Au3La4Ge(010) slab [Pmm2], top layer La2AuGe, then La2Au2 | r2SCAN | work function φ 2.92 eV
zinc-blende ZnTe, point defect Zn_i, growth conditions giving the lowest defect formation energy | r²SCAN+rVV10 with HSE06 band edges | defect formation energy ΔHD,q (q = +2, EF = EV) 0.20 eV | defect formation energy ΔHD,q (q = +1, EF = EV) 1.16 eV | defect formation energy ΔHD,q (q = 0, EF = EV) 2.36 eV | defect formation energy ΔHD,q (q = -1, EF = EV) 5.08 eV
BeCN2 [I-4m2], point defect Cu_Be, chemical potential limit: equilibrium with host decomposition phases | r²SCAN with HSE06 band edges | formation energy (EF = Eg/2) 1.11 eV
SnCa2S4(121) slab [Pnma], top layer S, then 2 S, from the bulk band edges | HSE06 | electron affinity χ 3.45 eV
indium(III) phosphide (InP), diffusion of interstitial calcium, zinc-blende, +2 charge state | HSE06 | 3D migration barrier 1.38 eV
AgYSrSe3(011) slab [Cmcm], top layer Ag, then Se, from the bulk band edges | HSE06 | electron affinity χ 3.60 eV
Ni0.938Sn0.062O [Fm-3m], configurationally random alloy | r²SCAN+U | mean atomic volume 9.6 Å3/atom
NdFe4Al8 [I4/mmm], (100) surface, ending in Al over Al and 4 Fe | r2SCAN | work function φ 4.35 eV
WMg3O6 [R-3], point defect Mg_i | r²SCAN with HSE06 band edges (remark: further charges may be stable) | PL band width W(300 K) for hole capture by the +1 state 0.71 eV
ZnCd2S3 [Imm2], point defect S_Zn | r²SCAN with HSE06 band edges | charge-state transition level (−/2−) referenced to the VBM 1.85 eV | charge-state transition level (−/2−) under the CBM 0.51 eV
AlLiK2H6(0001) slab [R-3m], top layer a half-occupied layer of Li, then KH3, from the bulk band edges | r2SCAN | electron affinity χ -0.43 eV
SrAl12O19 [P63/mmc], (10-12) surface, ending in O (out of AlO) over half a plane of Al, AlO, O, 3 Al, Al2O8, O, 5 O, Sr, Al (out of AlO) and Al3O2 | r2SCAN | O surface-atom displacement along the outward normal, referenced to the slab center -0.72 Å